With rev-vdW-DF2, we obtain for a PtSSe (S-Pt-Se from the bottom) on PtS₂ bilayer in AbC AbC stacking (sites lettered from the bottom, anions in capitals, strained to a common lattice) (remark: not checked against measurements; sensitive to the choice of valence shells) a spacing of the atomic planes bounding the van der Waals gap of 2.427 Å. Calculations on the removal of one surface atom as GeF4(g) on fluorinated rutile GeO₂(110) surface (5.6 terminal and 5.6 bridging F per nm²) after adsorption of 1.9 HF per nm² (1.07 nm² cell) with rev-vdW-DF2//r²SCAN+rVV10 (remark: not checked against measurements; an upper bound; sensitive to the slab's thickness) yield a lowest removal energy found among the sites, with any ligands supplied by the surface of 1.69 eV. Calculations on the reaction Zr(C2H5)3* + F* → Zr vacancy + ZrF(C2H5)3(g) at a top Zr atom (originally bonded to 6 F) on β-ZrF4(-111) (1.80 nm² cell) with r²SCAN+rVV10 (remark: not checked against measurements) yield an energy cost of releasing the etch product from the surface into the gas phase of 1.65 eV. With harmonic transition-state theory on optB88-vdW//rev-vdW-DF2, we obtain for hydrogen transfer from CH₃C(O)CHCCH* to the Sc/Si-terminated ScSi(010) surface (c < a < b axis convention) to give CH₂C(O)CHCCH* and H* (remark: the same calculation in rev-vdW-DF2 missed its lab check on barriers) a log₁₀ of the forward rate constant kf (s⁻¹) at 200 °C of 2.8, a log₁₀ of the forward rate constant kf (s⁻¹) at 300 °C of 4.4, a log₁₀ of the forward rate constant kf (s⁻¹) at 400 °C of 5.5 and a log10 of the reverse rate constant in s⁻¹ at 300 °C, per site at unit coverages of 4.9. With HSE06+rVV10 on r²SCAN+rVV10 geometries, we obtain for one Re atom on suspended single-layer h-BN with a 21.8° tilt GB made of 5-7 rings, N-N bonded (remark: not checked against measurements; the saddle is unconfirmed; assumes that the spin changes freely) a penetration barrier through the sheet from the most stable site of 2.74 eV. Calculations on a C atom (in C4FeO4; bonded to O and Fe; one of 4 alike) of the adsorbed product of the step Fe(CO)5 → Fe(CO)4* + CO on β-Si3N4(0001) with 6.0 NH2 and 6.0 NH per nm² (coverage 0.67 per nm²) with PBEsol ΔSCF on r²SCAN+rVV10 geometries (remark: its lab check passed, but had no case like this; the product may have lower forms; less sure, as electrons probably drifted into a level that the hole pulls down) yield a BE(C 1s) relative to E_vac of the surface prior to adsorption (single-line experimental calibration) of 290.75 eV. Calculations on an In atom (bonded to 5 O; to 6 O without the defect; 2.56 Å from the defect) at an O vacancy (charge +2; the missing O was bonded to 2 In and 2 Zn; nearest metals In at 2.3 Å, In at 2.6 Å, Zn at 2.7 Å, Zn at 3.0 Å and Zn at 3.1 Å) in amorphous In-Ga-Zn oxide (In:Ga:Zn = 2:1:3) with r2SCAN (remark: such values missed their lab check, which had only other elements; a learned potential made the glass) yield a ¹¹⁵In C_Q of -241 MHz and an electric field gradient asymmetry parameter of 0.85. Calculations on a near-interfacial V_Ge center in a HfO₂-on-Ge(001) stack (4.7 Å into the Ge from interface 1, the upper (001) face of Ge against HfO2, at a site bonded to 4 Ge) with TASK (remark: one site in one model; one charge is only metastable; not converged with the cell's size; the same calculation in HSE06 missed its lab check) yield an E(-2/-3) − EV, with EV of Ge of 0.75 eV and an E(-3/-4) − EV, with EV of Ge of 1.07 eV.